Calculated properties

PBEsol on HSE06 geometries gives an O vacancy (charge 0; 5.6 Å into the amorphous SiO2 from the interface; nearest its centre are Si at 1.3 Å, Si at 1.4 Å and O at 2.3 Å) in a stack of SiO2/Si0.5Ge0.5(001) system with the in-plane lattice parameter fixed to that of Si (remark: atoms' shifts narrowly missed their lab check; one small model of the interface; the alloy is an ordered stand-in) a defect-induced chemical shift of the silicon 2p binding energy (initial state, one atom, lower-valued of 2 environments at 4.0 Å from the defect centre) of 0.00 eV and a defect-induced Si 2p XPS binding energy shift in the initial-state approximation, averaged over the 2 atoms forming the higher-valued of 2 sets located 4.0 Å from the center of the defect of 0.12 eV. PBEsol on HSE06 geometries gives a Si vacancy (charge -2; spin moment 2 μB; 3.8 Å into the 4H-SiC from the interface at the C face (000-1) of 4H-SiC; nearest its centre are C at 2.0 Å, C at 2.1 Å and C at 2.1 Å) in a stack of 4H-SiC/SiO2 heterostructure formed on the polar faces (remark: atoms' shifts narrowly missed their lab check; one small model of the interface) a defect-induced ΔEB(Si 2p) (initial state, one atom 3.1 Å from the defect center, highest of 3 distinct values there) of -0.91 eV, a defect-induced initial-state Si 2p CLS of a single atom at 3.2 Å from the centre of the defect of -1.26 eV and a defect-induced initial-state C 1s CLS of a single atom at 3.6 Å from the centre of the defect of -0.77 eV.